crystal, system, method, remark, mean size of the quadrupole coupling C_Q of ⁷¹Ga (over all) [MHz], mean size of the quadrupole coupling C_Q of ⁷¹Ga (over the 28 bonded to 4 O) [MHz], mean size of the quadrupole coupling C_Q of ⁷¹Ga (over the 8 bonded to 5 O) [MHz]
amorphous ternary oxide containing gallium and zinc in a mole ratio of 1 to 1, "36 Ga atoms, defect-free, quenched sample 4", r2SCAN with semicore states, such values missed their lab check; a learned potential made the glass, 17.3, 17.7, 15.9